Calculated properties

Calculations on (H3O)I·H2O in Pmc21 with r2SCAN+rVV10 yield a net magnetization of 0.00 μ_B/atom.

Calculations on Li3MnCl6 in C2/m with r2SCAN+U (remark: the magnetic order is undecided) yield a maximum local moment m_max of 3.82 Bohr magnetons, a magnetic polarization J of 0.00 T and a lowest energy among non-FM spin configurations, referenced to FM of -1 meV per magnetic atom.

With r²SCAN, we obtain for the potassium copper fluoride K2CuF4 in No. 139 a ΔH_f of -2.54 eV/atom.

With r2SCANh, we obtain for La2Hf4O11 in R-3c a net magnetization of 0.00 μ_B/atom.

With r²SCAN, we obtain for intermetallic Mg3PtAu2Al3 in No. 189 a shear modulus G of 15 GPa and an elastic modulus (E) of 42 GPa.

With GGA-PBE, we obtain for the sodium aluminum arsenide Na3AlAs2 in No. 72 a ΔH_f of -0.52 eV/atom.

With r2SCAN+U, we obtain for the iron niobium vanadium oxide FeNbV2O7 in No. 2 a net magnetization of 0.09 μ_B/atom.

With GGA-PBE, we obtain for Tm3NbO7 in Amm2 a volume per atom of 13.1 Å^3/atom.

With r²SCAN, we obtain for KEuOs4P4 in P4/mmm a calculated density of 9.38 g/cc, a ΔE vs. competing phases of -6 meV atom⁻¹, an E_coh of 5.54 eV/atom and an electronic density of states at the Fermi level N(E_F) of 0.46 per eV per atom.

With GGA-PBE, we obtain for LaB4 in P4/mbm a ΔH_f of -0.56 eV/atom.

Calculations on intermetallic Lu2Fe14Co3 in No. 166 with r²SCAN yield a net magnetization of 2.18 μ_B/atom.

With HSE, we obtain for KLuO2 in P63/mmc a calculated electronic band gap of 5.42 eV.

With GGA-PBE, we obtain for intermetallic Ce2Co3Ga in No. 166 a ΔH_f of -0.32 eV/atom.

With r²SCAN, we obtain for the ruthenium platinum antimonide Ru4Pt4Sb in No. 141 a K_0 of 234 GPa.

With GGA-PBE, we obtain for the calcium copper oxide Ca4Cu3O7 in No. 71 a ΔH_f of -1.93 eV/atom.

With vdW-DF-cx, we obtain for the magnesium zinc tin antimonide Mg4ZnSnSb2 in No. 160 a calculated density of 4.33 g/cc, a ΔE vs. competing phases of 73 meV atom⁻¹ and an electronic density of states at the Fermi level N(E_F) of 0.14 per eV per atom.

With HSE, we obtain for CsK2AsO4 in I-42m a ΔH_f of -1.72 eV/atom.

With r2SCAN+rVV10, we obtain for the sodium mercury oxide NaHgO in No. 139 a calculated density of 7.62 g/cc, a ΔE vs. competing phases of 46 meV atom⁻¹ and an E_coh of 2.56 eV/atom.

With r²SCAN, we obtain for the vanadium manganese boride VMnB in No. 62 a volume per atom of 9.7 Å^3/atom.

With r²SCAN, we obtain for the gadolinium carbide GdC4 in No. 12 a lowest energy among non-FM spin configurations, referenced to FM of -24.3 meV per magnetic atom.

Calculations on the rubidium iridium technetium fluoride RbIrTcF6 in No. 216 with r²SCAN yield a maximum local moment m_max of 3.33 Bohr magnetons, a magnetic polarization J of 0.00 T and a lowest energy among non-FM spin configurations, referenced to FM of -24 meV per magnetic atom.

Calculations on Sr2GeAs2 in No. 14 with r2SCAN+rVV10 yield a shear modulus G of 29 GPa and an elastic modulus (E) of 71 GPa.

With GGA-PBE, we obtain for the scandium nickel silicide Sc12NiSi7 in No. 44 (no spin) a volume per atom of 19.2 Å^3/atom.

Calculations on the lithium strontium vanadium oxide LiSrVO4 in No. 14 (compare: mixture) with LDA against the same mixture yield a ΔE_LDA vs. competing-phase mixture of 20 meV atom⁻¹.